Simulation summary

TaWS2Se2 [P3m1], neutral tungsten-site vacancy, 24 atoms per supercell / PBE+D3(BJ) / density of states within about 0.4 eV of the Fermi level 0.633 states/eV per atom
In2AlN3(100) surface [Cmc21], film 10.2 angstroms in thickness / DFT-PBEsol / ionization potential 5.28 eV
MgCdZn2O4(010) surface [Amm2], film 4.0 angstroms in thickness / PET-OMat-S (machine-learned potential) / surface energy 2.28 J/m²
rock-salt lead selenide(001) surface [Fm-3m], film 15.5 angstroms in thickness / PET-MAD-S 1.6 (machine-learned potential) / surface energy 0.26 J/m²
RhCo(11-20) surface [P-6m2], film 5.2 angstroms in thickness / DFT-PBEsol / mean distance to the nearest neighbour 2.434 Å / distance between the film's outermost nuclei 3.928 Å / shortest distance between two atoms 2.386 Å
T′-neodymium cuprate(100) surface, film 3.9 angstroms in thickness / DFT-PBE (remark: doubtful: differences from other cells or methods may come from unequal k-meshes, smearings or other settings) / largest spin moment on one atom 2.681 μB
HfZr2N3 [P-3m1] / DFT-PBE / density of states within about 0.4 eV of the Fermi level 0.270 states/eV per atom
In3GaSbP3 [Amm2] / MACE-MPA-0 (machine-learned potential) / longitudinal speed of sound in a polycrystal 4.520 km/s / transverse speed of sound in a polycrystal 2.366 km/s / elastic Debye temperature 261.8 K
ZrO2 [P42/nmc] / HSEsol / theoretical smallest direct gap 5.806 eV [expt.: ZrO2 (tetragonal, P42/nmc): smallest direct gap 5.87 eV (film, nanostructure, 5 nm layers in Al2O3 nanolaminate, Al2O3 absorption subtracted, optical transmission and reflection)]
MoVS4 [P-6m2], P substituting for S (next to 3 Mo), 1 in 16 / PBE+D3(BJ) / lattice constant a 3.156 Å / lattice constant c 11.60 Å / mean distance from the doped site to its 3 nearest neighbours 2.419 Å / change in volume per atom -1.124 %
vaesite (nickel disulfide), (001) slab, film 11.0 angstroms in thickness / DFT-PBEsol / mean distance to the nearest neighbour 2.154 Å / distance between the film's outermost nuclei 9.626 Å / shortest distance between two atoms 2.081 Å
Mo3ReS5Te2Se [Pm] / DFT (LDA) (remark: doubtful: it includes the strain energy of another functional's geometry) / energy of mixing from Mo3ReS5Se3 and Mo3ReS5Te3 in the Pm structure -11.55 meV/atom
HfZrCN(11-20) surface [R3m], film 9.8 angstroms in thickness / vdW-DF / work function 2.93 eV
Rb2SiBrI5 [I4mm] / DFT-r2SCAN / volume 39.9 Å³ per atom
beryllium telluride (BeTe) [F-43m], (110) slab, film 6.0 angstroms in thickness / DFT (LDA) / theoretical smallest direct gap 1.616 eV [expt.: bulk BeTe (F-43m): smallest direct gap 4.2 eV]
In4AlP4As(11-20) surface [R3m], film 6.2 angstroms in thickness / MS2 / electron affinity 4.71 eV
TiSSe, neutral selenium-on-sulfur antisite defect in a sheet, 36 atoms per supercell / DFT-PBEsol / work function 5.45 eV
nickel antimony sulfide (NiSbS) [P213] / DFT-PBE / density of states within about 0.4 eV of the Fermi level 0.436 states/eV per atom
Ta2NbC3(001) surface [Immm], film 4.8 angstroms in thickness / DFT (LDA) / density of states within about 0.2 eV of the Fermi level 0.725 states/eV per atom
wurtzite indium phosphide(10-10) surface, film 3.6 angstroms in thickness / DFT-r2SCAN / electron affinity 3.34 eV [expt.: InP (F-43m): electron affinity 4.4 eV (approximate value)]
gamma-tellurium dioxide(010) surface, film 7.7 angstroms in thickness / HSE03 / ionization potential 6.63 eV
InGaAlSb3(100) surface [Imm2], film 8.9 angstroms in thickness / PBE+D3 / electron affinity 3.74 eV
Na12Zn2SeS7 [P3m1] / DFT-r2SCAN / hole mass (harmonic mean over directions) 0.848 m_e / energy of mixing from Na6ZnSe4 and Na6ZnS4 in the P63mc structure 1.609 meV/atom
AlIn3N4 [P3m1] / MACE-MPA-0 (machine-learned potential) (remark: doubtful: the cell and its end members may not have kept one structure) / energy of mixing from AlN and InN in the P63mc structure 83.00 meV/atom
WMo3N4 [P-3m1], oxygen on the nitrogen site (next to 6 Mo), doped with 25% oxygen / DFT (LDA) / lattice constant a 2.800 Å / lattice constant c 11.63 Å / mean distance from the doped site to its 6 nearest neighbours 2.262 Å / change in volume per atom 1.371 %
Ti2TaNbC4 [R3m], neutral Nb-on-Ti antisite (site 2 of 2), 32-atom cell, from the pure elements / rev-vdW-DF2 (remark: doubtful: it includes the strain energy of another functional's geometry) / defect formation energy 0.57 eV
Hf5CN4 [R-3m], neutral boron at an interstitial site, 30 atoms per supercell / DFT-PBE / density of states within about 0.4 eV of the Fermi level 0.243 states/eV per atom
iron(III) tantalate (FeTaO4) [P21/c], (001) slab, film 5.1 angstroms in thickness / DFT-r2SCAN (remark: not the ground state) / electron affinity 5.37 eV
Cd3Se2Te [P21], phosphorus on the selenium site (site 1 of 2), 1 in every 8 substituted / LAK (remark: doubtful: it includes the strain energy of another functional's geometry) / substitution energy 2.28 eV
HfSnS4 [Imma], (110) surface, 7.7 Å film / DFT-PBEsol / surface energy 0.45 J/m²
SnGe(11-20) surface [P63mc], 6.5 Å layer with hydrogen surface passivation / DFT-PBEsol / theoretical smallest direct gap 1.715 eV
Al2SeS, cadmium on the aluminum site (next to 1 Al and 3 S) in a sheet, doped with 7.14% cadmium / HSE06@PBE (remark: doubtful) / ionization potential 6.47 eV